Computed values

half-Heusler RuNbSb, (110) face by r2SCAN+rVV10 -> workfunction 4.25 eV
Ba3Si4H2 in R-3m, (0001) face by r2SCAN+rVV10 -> workfunction 3.18 eV
Ni3Th7 in P6_3mc, (10-10) face, spin-unpolarized by DFT-PBE -> workfunction 2.99 eV
HfZr2 in C2/m, (20-1) surface by DFT-r2SCAN -> workfunction 4.28 eV
PtEr in Pnma, (101) face by DFT-r2SCAN -> workfunction 2.80 eV
ThSi2-type BaGe2, (112) face by DFT-PBE -> workfunction 3.26 eV
EuGeF in R-3m, (0001) surface by DFT-r2SCAN -> workfunction 2.09 eV
AuYSb in F-43m, (110) face by r2SCAN+rVV10 -> workfunction 4.07 eV
Nb3B2 in P4/mbm, (201) surface by DFT-PBE -> workfunction 4.20 eV [experiment: Nb3B2 (P4/mbm): work function 3.35 eV (extrapolated to 0 K from linear high-temperature dependence)]
PbAuLu in F-43m, (110) face by r2SCAN+rVV10 -> workfunction 4.06 eV
Pt3ThCa in Cmmm, (100) face by r2SCAN+rVV10 -> workfunction 3.46 eV
AgPdY2 in Fm-3m, (111) face by DFT-r2SCAN -> workfunction 3.03 eV
RuY2 in I4/mcm, (211) face by DFT-PBE -> workfunction 2.70 eV
ScRa3Po2S3 in P4/nmm, (001) face by r2SCAN+rVV10 -> workfunction 3.93 eV
ZrPSe in I4/mmm, (001) face by r2SCAN+rVV10 -> workfunction 4.66 eV
NiHf2 in I4/mcm, (211) face, spin-unpolarized by DFT-r2SCAN -> workfunction 4.09 eV
NdPt in Cmcm, (010) surface by DFT-r2SCAN -> workfunction 2.68 eV
LiRb4SiO4 in I-4, (130) face by DFT-PBE -> workfunction 1.52 eV
Ru2KP2 in I4/mmm, (001) face by r2SCAN+rVV10 -> workfunction 1.30 eV
rock-salt LaO in Fm-3m, (100) surface by r2SCAN+rVV10 -> workfunction 2.67 eV
Be2TbSi2 in I4/mmm, (116) face by DFT-r2SCAN -> workfunction 3.99 eV
Ga2Sc2Ba in I4/mmm, (001) face by DFT-PBE -> workfunction 1.98 eV
TbRh2Si2 in I4/mmm, (116) surface by DFT-r2SCAN -> workfunction 3.99 eV
RhSi2 in Fm-3m, (331) face by DFT-PBE -> workfunction 4.84 eV
Ca3Ni5In in Imma, (010) surface, no spin by DFT-r2SCAN -> workfunction 3.72 eV
NbTi2AgS6 in R-3, (11-20) face by r2SCAN+rVV10 -> workfunction 5.42 eV
TlTe in Fm-3m, (311) face by DFT-PBE -> workfunction 5.10 eV
Ga4Pt in P4/mmm, (100) face by DFT-r2SCAN -> workfunction 4.16 eV
AcPd2In in Pnma, (100) surface by DFT-r2SCAN -> workfunction 2.63 eV
LaLuSi in I4/mmm, (001) surface by r2SCAN+rVV10 -> workfunction 2.55 eV
Zn3V in Pm-3m, (110) face by DFT-PBE -> workfunction 4.16 eV
PrNiHgH2 in P63/mmc, (11-20) surface, no spin by DFT-r2SCAN -> workfunction 3.53 eV